First-principles data

Task: estimate the DFT (PBE) result for MnKP [P4/nmm, No. 129] (biaxial ε_∥ = -1.5%, (001) plane) (remark: not the ground state).
Answer: magnetic moment 0.55 Bohr magnetons per atom